Calculated properties

Formula	Symmetry	Functional	Remark	Result
Ra2CdSeO6	Fm-3m	r2SCAN	doubtful: the gap is so narrow that the bands may be inverted	hole conductivity effective mass (directional harmonic mean) 2.003 m₀
Sr2GaNbO6	I4/m	PBEsol	doubtful	hole conductivity effective mass (directional harmonic mean) 1.675 m₀
Cs2Sr2SbAs	P4mm	PBEsol	-	hole conductivity effective mass (directional harmonic mean) 1.008 m₀; Hill shear modulus 7.82 GPa; Young's modulus (Voigt–Reuss–Hill average) 20.36 GPa; elastic modulus C11 33.20 GPa; elastic modulus C12 5.28 GPa
NaHg2GaTe4	I-42m	r2SCAN	-	hole conductivity effective mass (directional harmonic mean) 0.167 m₀
Mg3PI3	Pm	LDA	doubtful	hole conductivity effective mass (directional harmonic mean) 0.609 m₀
HgZn4SSe4	R3m	WC	doubtful: the gap is so narrow that the bands may be inverted	hole conductivity effective mass (directional harmonic mean) 0.171 m₀
RbCdTlCl6	P312	MS-PBEl	doubtful	hole conductivity effective mass (directional harmonic mean) 4.397 m₀
AgGa5S4Se4	P-42m	r2SCAN+D3(BJ)-ATM	-	hole conductivity effective mass (directional harmonic mean) 0.793 m₀
CsIF	I4/mmm	LDA	-	hole conductivity effective mass (directional harmonic mean) 1.560 m₀
HgZn3S2Se2	Amm2	r2SCAN	-	hole conductivity effective mass (directional harmonic mean) 0.283 m₀
LiAgAlGaS4	I-4	LDA	doubtful	hole conductivity effective mass (directional harmonic mean) 1.199 m₀
ordered Cs0.5Rb1.5S	P-4m2	r2SCAN	-	hole conductivity effective mass (directional harmonic mean) 2.365 m₀